Crystal	Symmetry	Theory	Shear modulus of elasticity [GPa]	Young's modulus (Y) [GPa]	experiment
CaVF₅	C2/c, No. 15	DFT-r2SCAN	33	87	-
Bi7Ga16CrS32	I4	DFT-r2SCAN	21	50	-
L12 Ni₃Sn	Pm3̄m, No. 221	DFT-r2SCAN	86	224	-
NbIn31Sb32	P-43m	r2SCAN+rVV10	22	57	-
RuIn2	P4/mmm	DFT-r2SCAN	60	154	-
monoclinic Cr₃S₄	-	DFT-r2SCAN	45	112	-
Ca₆SiO₈	Fm3̄m, No. 225	DFT-r2SCAN	80	197	-
C14 YOs2	P63/mmc	r2SCAN+rVV10	52	145	-
CuPt₂S₄	P2/m, No. 10	DFT-r2SCAN	44	116	-
RbInH₂	Cmcm, No. 63	r2SCAN+rVV10	9	23	-
ZrSn(BO₃)₂	R3̄, No. 148	r2SCAN+rVV10	47	124	-
BaPdIn₂Si	I4mm, No. 107	DFT-r2SCAN	31	79	-
TiNb	Cmmm	DFT-r2SCAN	33	91	Ti0.5Nb0.5 (alloy, β, Im-3m): Young's modulus = 85 GPa (polycrystal, annealed 800 °C, water quenched)
CsCl-type HfRh	-	DFT-r2SCAN	20	58	-
Ra3MoN4	Pbca	DFT-r2SCAN	20	51	-
Mn₄OF₆	P4₂/nmc, No. 137	r2SCAN+U	40	108	-